DFT results

We ran r2SCAN+rVV10 on the band of the Ga-O stretch of OH bonded to Ga (the 3rd highest in wavenumber of 3 such; 2 modes per cell) on hydroxylated β-Ga2O3(010) surface with 5.8 terminal and 5.8 bridging OH groups per nm² (slab model with a cell area of 1.4 nm²) (remark: noisy force constants) and found that its Cartesian interatomic force constant along the bond is 10.4 eV/Å² and its relative weight of the specified vibration in the band is 62 %. When the band of the Al-N stretch of NH bonded to Al and Hf (mixed with the motion of the slab's own bonds; one mode per cell) at the reacting site after the step N-H* + Hf(NEtMe)4 → N-Hf(NEtMe)3* + HNEtMe on NH2/H-terminated AlN(10-10) (one NH2 on each surface Al, one H on each surface N) (slab model with a cell area of 0.9 nm²) is calculated with r2SCAN+rVV10 (remark: noisy force constants; the product may have lower forms), the Cartesian interatomic force constant along the bond is 15.3 eV/Å² and the relative weight of the specified vibration in the band is 39 %.